First-principles data

When a 2D sheet of 1T-titanium(IV) selenide [P-3m1] (1 ML) is calculated with LDA (remark: doubtful), the work function Φ is 5.6 eV.